{"compound": "Mg6S5Se", "space_group": "C222", "method": "DFT (PBEsol)", "CBM effective mass [m_e]": 0.24}